Calculated properties

- Mo(110)-(2×1)-O (θ = 1/2, 3-fold hollow sites), Hf atom (in C13H17HfO; bonded to O and 10 C, and to O of the surface) of reacted Hf(MeCp)2Me(OMe) (split into C13H17HfO (on Mo and O) and CH3 (on Mo)), at a coverage of 0.55/nm²: r2SCAN on r2SCAN+rVV10 geometries (remark: other products may be lower) Bader charge of Hf (ground state) 2.29 e, Bader charge of Hf (with the core hole, counting its charge) 2.07 e, adsorbate's gain of Bader electrons with the core hole (which overstates the charge transfer) 0.87
- fluorinated monoclinic HfO2(-111), with 18.3 F per nm², Hf atom (bonded to 4 N, and to F of the surface) of intact adsorbed Hf(NEtMe)4, coverage 0.76 per nm²: r2SCAN on r2SCAN+rVV10 geometries (remark: the surface is metastable, as it has a lower form; a bond of the surface opens) Bader charge of Hf (ground state) 2.33 e, Bader charge of Hf (with the core hole, counting its charge) 2.32 e, adsorbate's gain of Bader electrons with the core hole (which overstates the charge transfer) 0.10
- hexagonal La$_{2}$O$_{3}$ in P-3m1, substitutional Hf impurity at the La site next to a native O interstitial, charge -1, atom: Hf with 5 O at 1.95 to 2.20 Å, part of the defect: r2SCAN Bader charge of Hf (ground state) 2.51 e
- ordered Hf$_{0.5}$Zr$_{0.5}$O$_{2}$ in Pc, substitutional La impurity at the Hf site next to a substitutional Y impurity at the Zr site, polar orthorhombic phase, Hf and Zr in alternate (001) planes, charge 0, atom: Hf with 8 O at 1.99 to 2.64 Å, 3.4 Å from the defect: r2SCAN Bader charge of Hf (ground state) 2.62 e, change in the Bader charge of Hf (from the perfect crystal) -0.04 e
- Hf on Ru's site in amorphous Ru50Ti50, mean over sites: r2SCAN (remark: a learned potential made the glass) Bader charge of Hf 0.80 e, Bader volume of Hf 16.2 Å³, magnetic moment of Hf 0 μB, distance from Hf to its nearest atom 2.56 Å
- TaN(001)/m-HfO$_{2}$(001)/TaN(001) stack, Hf atom (bonded to 4 O at 1.94 to 2.16 Å and 1 N at 2.02 Å; 2.0 Å from the defect's centre; 2.9 Å into the monoclinic HfO2(001) from the electrode's outer plane) at an O vacancy (2.0 Å into the monoclinic HfO2(001) from the electrode's outer plane) in a stack: r2SCAN (remark: one small model of the interface; the stack has a lower, rebuilt form; atoms move off their sites) Bader charge of Hf (ground state) 2.54 e, gain of electrons on the atom with a core hole (in the bands within about 1 eV of the Fermi level) 0.46
- orthorhombic ZrSi$_{2}$ in Cmcm, Hf diffusing by the vacancy mechanism, on Zr's site, paired with a Zr vacancy, axes c < a < b: r2SCAN Bader charge of Hf (in the lowest state) 1.45 e, magnetic moment of Hf (in the lowest state) 0 μB, relaxation volume (in the lowest state) -9.9 Å³, shortest Hf-Si distance (in the lowest state) 2.66 Å
- an extra Hf atom in amorphous Ru37Ta37N26, relaxed from the largest voids, mean over sites: r2SCAN (remark: a learned potential made the glass) Bader charge of Hf (at the easiest hop's saddle) 1.78 e, Bader volume of Hf (at the easiest hop's saddle) 12.5 Å³, magnetic moment of Hf (at the easiest hop's saddle) 0 μB, distance from Hf to its nearest atom (at the easiest hop's saddle) 2.09 Å